Computed values

- a single Cr adatom on Cu(110): GGA-PBEsol (remark: the same calculation in r2SCAN+rVV10 missed its lab check on metal adatoms) adatom adsorption energy, E_ads = E(slab+atom) − E(slab) − E(atom) -3.029 eV